DFT results

Compound & Space group & Functional & Result \\
\hline
Al₂GeO₇Si & Cm & PBE0@PBE & calculated minimum vertical band gap 6.473 eV \\
PbSSnTe & R3m & HSE06 & calculated band-gap energy 0.34 eV \\